| crystal | symmetry | functional | result |
|---|---|---|---|
| Li4Cu3FeO8 | R-3m, no. 166 | r2SCAN+U shifted to the HSE06 gap | n_⊥c (λ = 589 nm) 2.92; refractive index along the c axis at 589 nm 2.63 |
| Ag(HF2)F3 | P-1, no. 2 | r2SCAN+rVV10 shifted to the HSE06 gap | index of refraction for a-polarized light (589 nm) 1.86; n(589 nm) at 37° from c 2.05; refractive index for 589 nm light polarised at an angle of 49° to the b-axis 2.39 |